Computed values

At the r2SCAN+rVV10 level, a top Hf atom (originally bonded to already come out onto the surface, 6.3 Å from its site, and has 6 F) carrying 4 NH2 (the surface has 4 F fewer) on HfO₂(-111) (monoclinic, fluorinated surface, 18.3 F/nm²) (in a rebuilt form of the surface, 1.31 nm² cell) (remark: the surface has many rebuilt forms, and lower ones may exist; the surface is metastable, as it has a lower form) shows a Bader atomic charge of Hf of 2.62 e, a total net charge on the ligands (Bader) of -2.24 e, a Hf atom outward displacement of -0.63 Å, a shortest bond distance from the Hf atom to the surface of 2.23 Å and a CN of Hf to the surface (remaining bonds, excluding ligands) of 1.
According to HISS, a substitutional nitrogen impurity (N_O) in amorphous In-Ga-Zn-O of composition In:Ga:Zn = 4:2:3 (at an O site originally bonded to Zn at 1.94 Å, In at 2.12 Å, In at 2.24 Å, In at 2.28 Å, Fermi level at the conduction band minimum, against ½N2 and ½O2) (remark: a learned potential made the glass; not checked against measurements, and a related check on crystals missed; one site in one model) has an energy of formation for charge state +1 of 5.96 eV and an energy of formation for charge state -1 of 3.60 eV.
At the HSE06-D3(BJ)//r2SCAN+rVV10 level, the reaction O-H* + Ta(NMe2)5 → O-Ta(NMe2)4* + HNMe2 (Ta(NMe2)5 = pentakis(dimethylamido)tantalum) on methylated a-SiO₂ representing SiOCH, with surface densities of 2.8 nm⁻² for Si-CH₃ and 1.4 nm⁻² for OH (1.45 nm² cell) (remark: not checked against measurements; one patch of a glass that a learned potential made; the slab may have a lower form) shows a ΔE, separated reactants → adsorbed products of -1.76 eV, an overall energy change of reaction from isolated reactants to isolated products of -1.58 eV and a desorption energy E_des of the gas-phase product of 0.18 eV.
At the HSE06 on r2SCAN geometries level, an O atom (bonded to 3 In and 1 Zn; 3.40 Å from the defect) at interstitial H (charge +1; as a hydroxyl; nearest metals In at 2.5 Å, In at 2.7 Å, Zn at 2.8 Å, In at 2.9 Å and In at 3.0 Å) in In-Ga-Zn oxide (amorphous, 5:1:3 metal atomic ratio) (remark: such values missed their lab check; a learned potential made the glass) shows an oxygen-17 quadrupolar coupling C_Q of 1.63 MHz.
According to rev-vdW-DF2 on r2SCAN+rVV10 geometries, the reaction Al-O + H2O → Al-OH + H-O of one molecule with one Al-O bond in MgAl₂O₄ (amorphous) (at one 1.84 Å bond picked for a low transition state, with the attacked Al bonded to 5 O, and the leaving O to 2 Al and 1 Mg at angles of 94° and 141° to the bond) (remark: barely checked against measurements; a learned potential made the glass; other bonds change too; probably about 0.2 eV too low, to judge by coupled cluster on molecules; the search is unsure in glasses with a metal; leaves out any barrier to the bond's final parting) has a transition-state energy relative to the gas-phase molecule and pristine glass of 0.00 eV.
According to HSE06 (relaxed in HSE06), the N-for-O substitution in amorphous In-Ga oxide with 1 In to every 2 Ga (at an O site originally bonded to Ga at 1.81 Å, Ga at 1.86 Å, In at 2.06 Å) (remark: a learned potential made the glass; not checked against measurements, and a related check on crystals missed; one site in one model) has a reaction energy ΔE for V_O (charge 0) + ½N₂ → filled site (charge -1) with E_F at the conduction band minimum (negative if favourable) of 0.46 eV and a reaction energy ΔE for V_O (charge +2) + ½N₂ → filled site (charge -1) with E_F at the conduction band minimum (negative if favourable) of -0.65 eV.
At the r2SCAN meta-GGA level, the Cuᵢ defect in copper (Cu) (space group Fm-3m, cubic) (Cu-Cu dumbbell on Cu's site, oriented about ⟨100⟩) (remark: not checked against measurements) shows an energy of formation of 3.35 eV.
According to ωB97M-V//ωB97X-D3(BJ), gaseous WH2Cl3 (name: trichlorodihydridotungsten) (remark: a structure keeps a stray imaginary mode) has an E(cation//cation) − E(cation//neutral) of -0.25 eV and an E(anion, optimized) − E(anion, neutral geometry) of -0.74 eV.
According to r2SCAN+rVV10, adsorbed CF₂ on bare W(110) (coverage 0.88 per nm², reacted: split into CF (on W) and F (on W), 1 C-F bond opened) (remark: this method missed its lab check; other products may be lower) has an adsorption energy of the reacted state relative to the gas-phase molecule (negative if exothermic) of -5.37 eV.
According to ωB97M-V//ωB97X-D3(BJ) (ωB97X-V for some structures), the gas-phase reaction of Ru(C₆H₆) with HCl giving the oxidative-addition product RuH(C₆H₆)Cl (remark: this method missed its lab check on activation energies; spin-contaminated) has an enthalpic barrier at 298 K from infinitely separated reactants along the singlet reaction path of -8.1 kJ/mol.
According to HSE06 on r2SCAN geometries, an O atom (bonded to 3 Ga; 2.88 Å from the defect) at an O vacancy holding one H (charge -1; as H on metal; the missing O was bonded to 3 Ga; nearest metals Ga at 1.3 Å, Ga at 1.8 Å, Ga at 2.5 Å, Ga at 3.0 Å and Ga at 3.1 Å) in amorphous Ga2O3 (remark: such values missed their lab check; a learned potential made the glass; metals trap two of the electrons, and in HSE06 such forms are almost never as stable as charge +1) has an oxygen-17 quadrupolar coupling C_Q of 5.62 MHz.
At the r2SCAN meta-GGA level, Li on Ga's site next to a vacancy of N in wurtzite GaN (space group P63mc) (net spin 1 μB at charge 0 and 0 μB at charge -1, in a metastable form at charge -1) (remark: one charge is never the lowest (negative U); this method missed its lab check) shows an acceptor level (0/−1) above E_v of 0.68 eV and an acceptor level (0/−1) below E_c of 1.69 eV.
According to harmonic transition-state theory on rev-vdW-DF2, the reaction Ti(N(CH3)2)2Cl2* → Ti(N(CH3)2)2Cl* + Cl* on Al-terminated γ-TiAl(110) (remark: this method missed its lab check on barriers) has a log₁₀ of the forward rate constant k_f (s⁻¹) at 200 °C of 7.4, a log₁₀ of the forward rate constant k_f (s⁻¹) at 300 °C of 8.5, a log₁₀ of the forward rate constant k_f (s⁻¹) at 400 °C of 9.2, a base-10 logarithm of the per-site reverse rate constant in s⁻¹ at 300 °C and unit coverages of 8.6 and a log10 of the reaction probability per incident gas molecule at 300 °C of 0.0.
At the r2SCAN+rVV10 level, ZrCp(NMe2)3 adsorbed on β-Si3N4(0001) with 6.0 F and 6.0 NH per nm² (coverage 0.67 per nm², intact) shows an energy cost of deforming the surface to its adsorbed geometry of 0.01 eV, an adsorbate contribution to the deformation energy of 0.03 eV, an interaction energy of the strained adsorbate and surface in the distortion/interaction analysis of -0.76 eV and a dispersion component of the adsorption energy from the nonlocal correlation functional of -0.60 eV.
At the PBE0-D3(BJ)/SMD//B3LYP-D4 level, the aqueous cleavage of the Zn-O bond of Zn(OH)(H2O)2-OIn(OH)2(H2O) (a cluster model of an oxide of In, Ga, Zn or Sn, such as IGZO or ITO) by HCl (3 further explicit waters, etchant at 1 mol/L, its parts already together, a path on which the metal first binds the new group) (remark: this method missed its lab check; includes the metal's uptake of water; the metal may hold too few waters; forms with a further bridge, which can be much lower, were left out) shows a G_rel of the reactant complex (RC) at 25 °C, with the infinitely separated reactants set to zero of -59.8 kJ/mol, a ΔG‡(TS1) vs. separated reactants (Zn–Cl formation, 25 °C) of -49.4 kJ/mol, a relative free energy of the pre-cleavage intermediate carrying a new non-aqua ligand on the metal (25 °C, sum of isolated reactants set to zero) of -82.5 kJ/mol, a relative free energy of TS2 at 25 °C (Zn-O cleavage, separated reactants taken as zero) of -50.9 kJ/mol and a G(product complex) − G(separated reactants) at 25 °C of -77.8 kJ/mol.
According to PBE0-D3(BJ)//ωB97X-D3(BJ), the gas-phase dissociation Ru(allyl)I(CO)2 → RuI(CO)2 + allyl (remark: not checked against measurements) has an energy required to break the bond at T = 0 K of 2.37 eV.